Simulation summary

A Co atom (bonded to 5 C and Co; one of 2 alike) of intact adsorbed dicobalt hexacarbonyl tert-butylacetylene on fluorinated monoclinic HfO2(-111), with 18.3 F per nm² (coverage 0.76 per nm²) was studied in r2SCAN+rVV10 (remark: the surface is metastable, as it has a lower form; a bond of the surface opens), where its d_min(Co–C) equals 1.75 Å, its max. Co-C bond distance equals 1.96 Å, its Co–Co bond length equals 2.43 Å and its vertical position with respect to the top non-H surface atom prior to adsorption equals 3.3 Å.